With GGA-PBEsol, we obtain for fcc Cu Σ9 (114)[1-10] symmetrical tilt grain boundary with P impurity (one solute atom per 1.08 nm²) (remark: only its sign in r2SCAN was checked against measurements; the fracture surfaces are metastable) a change in ideal work of separation per segregant atom, Rice-Wang thermodynamic model, segregant remaining at its as-fractured site (negative if embrittling) of -0.49 eV.
With LAK on r²SCAN geometries, we obtain for a Ga atom (bonded to 5 O and 1 H; to 5 O without the defect; 1.87 Å from the defect) at interstitial H (charge -1; as H on metal; nearest metals Ga at 1.7 Å, Ga at 1.9 Å, In at 3.3 Å, Ga at 3.4 Å and Ga at 3.4 Å) in amorphous In-Ga-O with In:Ga = 1:2 (remark: such values missed their lab check; a learned potential made the glass; usually not the lowest form at this charge) a ⁷¹Ga NMR quadrupolar coupling parameter C_Q of -11.5 MHz.
Calculations on t-phase ZrO2 (P42/nmc) anion-doped with S on 1.56% of the anion sublattice (stress-free, Zr32O63S cell) with DFT-LDA (remark: not checked against measurements) yield a calculated electronic band gap (counting any defect levels) of 3.14 eV.
Calculations on a surface Rh atom (bonded to 9 Rh, and to C of the adsorbate; 0.1 Å above the adsorbate-free surface's top heavy atom) beside the adsorbed product of the step SiMe3* → SiMe2* + Me* (earlier: SiMe3(NMe2) dissociates at its bond to NMe2) on bare Rh(111) (coverage 1.01 per nm²) with PBEsol ΔSCF on r²SCAN+rVV10 geometries (remark: its lab check passed, but had no case like this; the product may have lower forms) yield a Rh 3d5/2 core-level binding energy (CLBE, Fermi-level reference, aligned to one measured peak) of 307.07 eV and a Rh 3d5/2 binding energy shift relative to the substrate peak of -0.15 eV.